First-principles data

Crystal & Space group & Case & Functional & Remark & ⁶⁷Zn isotropic hyperfine interaction A$_{iso}$ [MHz] & ⁶⁷Zn dipolar hyperfine coupling T (A∥ = a$_{iso}$ + 2T) [MHz] \\
\hline
monoclinic InGaZnO$_{4}$ (IGZO) & P2/m & gallium-site chromium, Ga and Zn ordered in rows, charge 0, spin 3/2, about Cs symmetry, nucleus: Zn with 4 O at 1.98 to 2.01 Å, 3.35 Å from the atom with the most spin, mean of 2 alike & DD-PBE0 on HSE06 geometries & the isotropic part lacks core polarization & 2.86 & 0.20 \\